DFT results

Calculations on C on the O site complexed with Ba on the Hf site in monoclinic hafnia (space group P2₁/c, #14) (S = 1/2 center of charge +1 and roughly C1 symmetry, on the O site coordinated by 3 Hf at 2.08 Å on average) with DD-PBE0 on HSE06 geometries (remark: this charge is never the stable one) yield a net spin on all the Ba atoms of 0.01 electrons, a net spin on all the C atoms of 0.62 electrons, a net spin on all the Hf atoms of 0.09 electrons and a net spin on all the O atoms of 0.28 electrons.